DFT results

Hg3CdSn4B8O24 in R-3 | G0W0 from r2SCAN, before the exciton | calculated G0W0 band gap without excitonic effects: 4.47 eV
InAl2As3 in Cc | G0W0 from r2SCAN, before the exciton | calculated G0W0 band gap without excitonic effects: 2.25 eV